Calculated properties

formula, case, functional, remark, energy difference ΔE with respect to the polar phase [meV per 5-atom cell]
"α-In₂Se₃-type monolayer In₂Se₂Te (Se-In-Te-In-Se, bottom to top)", "in a form with sixfold metals and the middle anion off-centre, on the polar form's lattice", DFT (LDA), "not checked against measurements; rough, as the gap is nearly or fully closed; the gap closes away from the polar form, so it's sensitive to the k-mesh", -95.53